Calculated properties

* C on N's site near the interface of Al2O3 on GaN(0001), 4.1 Å into the GaN from interface 1, the Ga face, (0001), of GaN against Al2O3: r2SCAN (remark: one site in one model; one charge is only metastable; the same calculation in HSE06 missed its lab check) thermodynamic charge-state transition energy (+1/0) from the valence band top of GaN -0.24 eV
* nitrogen vacancy near the interface of (0001)-oriented GaN with HfO2, 1.5 Å into GaN from interface 1, Ga-face GaN (0001) / HfO2, 4-fold Ga coordination: HISS (remark: one site in one model; a metastable level in HSE06; the defect moves or rebonds away from this site; includes a wider rearrangement of the stack; not converged with the cell's size; the same calculation in HSE06 missed its lab check) thermodynamic charge-state transition energy (+3/+2) from the valence band top of GaN 2.11 eV
* N_O near the interface of the SiO2-capped polar faces of GaN, 2.6 Å into amorphous SiO2 from interface 2 (N face, (000-1), of GaN), site bonded to 2 Si: HSE06 (remark: one site in one model; this method missed its lab check) thermodynamic charge-state transition energy (+1/0) from the valence band top of GaN 1.27 eV, (+1/0) charge transition level below the CBM of GaN 1.94 eV, Et − Ev (+1/0), a-SiO2 2.31 eV, EC − Et (+1/0, a-SiO2) 5.16 eV, thermodynamic charge-state transition energy (0/-1) from the valence band top of GaN 2.14 eV, (0/-1) charge transition level below the CBM of GaN 1.07 eV
* N vacancy with 2 H atoms added near the interface between Si3N4 and the polar faces of GaN, 1.4 Å deep in GaN, interface 1, Ga-face (0001) GaN/Si3N4: r2SCAN (remark: one site in one model; a metastable level in HSE06; the passivant doesn't stay bonded at the defect; its depth differs with its charge; the same calculation in HSE06 missed its lab check) thermodynamic charge-state transition energy (+3/+2) from the valence band top of GaN 1.51 eV, thermodynamic charge-state transition energy (+2/+1) from the valence band top of GaN 1.19 eV